Calculated properties

1. BaCoFeCmO6 in Cm, no. 8: r²SCAN+U states at Fermi level with spin-orbit coupling 0.23 per eV per atom
2. AlIr4 in I4/m, no. 87: r2SCAN meta-GGA states at Fermi level with spin-orbit coupling 0.89 per eV per atom, cohesive energy with spin-orbit coupling 6.15 eV/atom
3. Au3Ca2Cu in Fmmm, no. 69: r2SCAN meta-GGA states at Fermi level with spin-orbit coupling 0.33 per eV per atom
4. CaPd7Bi2 in I4/mmm: r2SCAN meta-GGA states at Fermi level with spin-orbit coupling 0.24 per eV per atom